Simulation summary

Cs₃Mg₂Cl₇ (I4/mmm) was studied in r2SCAN and r2SCAN+rVV10, where its highest polar LO phonon frequency equals 312 cm⁻¹.

Cu₂ZnO₄ (I4₁/a) (temperature: 300 K) was studied in r2SCAN meta-GGA, where its cubic-to-harmonic force ratio in percent at classical thermal displacements equals 16, its four-phonon scattering as a percentage of all scattering of heat-carrying phonons equals 6 and its percent of lattice heat conduction due to interband phonon tunneling equals 4.